We ran HSE06 on r2SCAN geometries on Cd-substituted GaP (F-43m, 3.12% Cd occupancy on the Ga site, 7.7×10²⁰ cm⁻³) (periodic array of neutral dopants, at the undoped r2SCAN lattice, no spin-orbit coupling) (remark: not checked against measurements) and found that its energy of the conduction valley at L relative to the band edge (undoped host) is 0.240 eV, its change on doping in the energy of the conduction valley at L relative to the band edge is -0.015 eV, its energy of the conduction valley at Γ relative to the band edge (undoped host) is 0.508 eV and its change on doping in the energy of the conduction valley at Γ relative to the band edge is 0.004 eV.